DFT results

initially clean SrO-terminated tetragonal SrTiO3(001) slab with 9.9 HF per square nanometre adsorbed, removal of one surface atom as SrF2(g), A = 1.21 nm² per surface cell by rev-vdW-DF2//r2SCAN+rVV10 (remark: not checked against measurements; a rebuilt layer, which a real surface needn't reach; an upper bound) → energy required for removal at the least strongly held site found, any ligands being taken from the surface 4.13 eV
non-crystalline In-Zn oxide of metal composition In:Zn = 1:1, O atom (bonded to 3 In and 1 Zn; to 2 In and 1 Zn without the defect; 3.60 Å from the defect) at an O vacancy with one H 2.3 Å away (charge -1; as H on metal; the missing O was bonded to 1 In and 3 Zn; the metals nearest to the vacant site are In at 1.9 Å, Zn at 2.0 Å, Zn at 2.2 Å, Zn at 2.2 Å and In at 3.0 Å) by LAK on r2SCAN geometries (remark: such values missed their lab check; a learned potential made the glass; it may ionize in a larger cell; metals trap two of the electrons, and in HSE06 such forms are almost never as stable as charge +1) → C_Q(¹⁷O) 2.38 MHz
fluorinated monoclinic HfO2(001) with 7.6 × 10¹⁴ bridging F atoms/cm², C atom (bonded to 3 H and N; one of 4 alike) of intact adsorbed SiMe2(NMe2)2, θ = 0.95 nm⁻² by r2SCAN+rVV10 (remark: one of several forms of this termination; the surface is metastable, as it has a lower form) → smallest bond length d(C–H) 1.09 angstrom, max. C-H bond distance 1.10 angstrom, carbon–nitrogen bond length 1.45 angstrom, height along the surface normal, measured from the adsorbate-free slab's topmost heavy atom 2.7 angstrom
bcc Mo Σ5 (210)[001] symmetrical tilt grain boundary with Ga impurity, Γ = 1/0.89 atoms/nm² by r²SCAN (remark: not checked against measurements) → FS segregation energy with the solute in its most stable site on either fracture surface, substitutional site in bulk Mo as zero (negative = bound) -1.85 eV
non-crystalline Ga-Zn oxide of metal composition Ga:Zn = 1:5, Zn atom (with a share of the trapped electrons; neighbours O at 1.97, 1.98 and 2.16 Å; nearest metal Zn at 2.48 Å; 1.66 Å from the defect) at an O vacancy holding one H (charge -1; as H on metal; the missing O was bonded to 4 Zn; nearest metals Zn at 1.6 Å, Zn at 1.7 Å, Zn at 1.7 Å, Zn at 2.2 Å and Zn at 3.5 Å) by r²SCAN (remark: a learned potential made the glass; metals trap two of the electrons, and in HSE06 such forms are almost never as stable as charge +1) → sphere-projected s population difference for the same atom (defective minus defect-free) 0.08
Ge (space group Fd-3m), interstitial N at the 90° Shockley partial, Burgers vector 1/6⟨112⟩, line along ⟨110⟩, glide plane (111), core structure: glide set, with the double-period reconstruction, one defect per 16.1 Å of line by HSE06 on r2SCAN geometries (remark: not checked against measurements; an electronic state is unsure) → equilibrium charge state q at the dislocation core for EF = E_VBM + Eg/2 -1 e, stable q (bulk site, EF − EV = Eg/2) -1 e, (0/-1) transition level above the bulk valence band maximum for the defect at the dislocation core 0.07 eV, ε(+1/-1) − E_VBM in the bulk 0.34 eV
clean (111) surface of copper, O atom (bonded to H and C, and to Cu of the surface) of intact adsorbed tBuOH, θ = 1.14 nm⁻² by r2SCAN+rVV10 → oxygen–hydrogen bond length 0.97 angstrom, oxygen–carbon bond length 1.47 angstrom, oxygen–copper bond distance to the surface 2.16 angstrom, height along the surface normal, measured from the adsorbate-free slab's topmost heavy atom 2.2 angstrom
(001)-oriented polar orthorhombic Hf0.5Zr0.5O2 (space group Pca2_1) between short-circuited (110)-oriented molybdenum electrodes, thickness 8 cation planes, ordered alloy, bcc Mo electrodes strained onto the film, abrupt single-domain, P with respect to cubic fluorite, top interface with its first electrode layer replaced by Ru, P directed toward the top by RPBE on r2SCAN+rVV10 geometries (remark: the same calculation in HSE06 missed its lab check; an electrode reconstructed) → φBn at the interface where P points from the electrode into the film 1.52 eV, conduction-band offset from the electrode Fermi level (P toward the interface) 2.36 eV, EF − EV at the interface that the polarisation points away from 2.65 eV, hole SBH at the interface on the head side of the polarization vector 1.82 eV
16-formula-unit rock-salt MgO supercell with 2 Ti_Mg and 2 V_Mg, zero-stress geometry in C2/m, lowest-energy atomic arrangement found, axes chosen so that apc ≤ bpc ≤ cpc by PBEsol on r2SCAN+rVV10 geometries (remark: this method missed its lab check) → ε∞,aa 3.76, optical dielectric constant along the b axis 3.70, optical-frequency dielectric constant for E ∥ c 3.62
β-Si3N4 (0001) surface with NH2 and NH densities of 6.0 and 6.0 nm⁻², respectively, reaction N-H* + Sb(NMe2)3 → N-Sb(NMe2)2* + HNMe2 (first ligand exchange), lateral cell area of 1.50 nm² by HSE06-D3(BJ)//r2SCAN+rVV10 (remark: not checked against measurements) → precursor-state adsorption energy before reaction (negative = bound) -0.81 eV, E(separated products) − E(separated reactants) -0.70 eV, overall reaction energy at the best site found, separated reactants to separated products -0.75 eV, energy change from separated reactants to products still adsorbed on the surface -0.23 eV
bond-breaking step CH3CH2I* → CH3CHI* + H* on oxygen-precovered ruthenium (0001), 9.8 O nm⁻², lateral cell area: 1.02 nm² by RPBE//rev-vdW-DF2 (remark: the layer rearranges into a higher form than its reference, and a lower one may exist; any barrier to entering the layer is left out) → apparent activation barrier, referenced to the gas-phase reactant 1.67 eV
O-vacancy defect near the interface of an amorphous La2O3 film on amorphous SiO2, d = 1.5 Å from interface 2 into a-La2O3, local coordination 4 × La by HSE (remark: one site in one model; a metastable level; a lower electronic state wasn't relaxed; a nearby site is lower; a lower state of another sort isn't counted; not converged with the cell's size; a lower structure may be missing; this method missed its lab check) → thermodynamic charge-state transition energy (+2/0) measured from the valence band top of amorphous La2O3 3.55 eV
non-crystalline In-Zn oxide of metal composition In:Zn = 1:3, Zn atom (bonded to 4 O; 3.48 Å from the defect) at interstitial H (charge -1; as H on metal; nearest metals Zn at 1.6 Å, Zn at 1.7 Å, Zn at 2.7 Å, In at 2.9 Å and Zn at 3.2 Å) by LAK on r2SCAN geometries (remark: such values missed their lab check; a learned potential made the glass; usually not the lowest form at this charge; includes a lasting rearrangement of the glass) → electric quadrupole interaction constant C_Q(⁶⁷Zn) 22.3 MHz
RuHCl3* + H* → RuCl3* + H2* on RuAl(110) (Al/Ru termination) by optB88-vdW//rev-vdW-DF2 (remark: this method puts whole depositions too far uphill) → energy change of the surface reaction, each species adsorbed on its own 0.72 eV
IrSi (space group Pnma), free-standing 0.83 nm thick (101) film, 12 atomic layers, both faces Ir-terminated and cut 0.21 Å above the next Si layer by PBEsol on rescaled r2SCAN geometries (remark: functionals differ widely on its moments) → max. site magnetic moment 0.00 μ_B
Al8SbAs7 (space group F-43m), C_As, ordered alloy, 24g site, 4 Al neighbours at a mean 2.47 Å by r²SCAN → minimum C–Al interatomic distance in charge state -1 2.02 angstrom, displacement of C from the lattice site in charge state -1 0.00 angstrom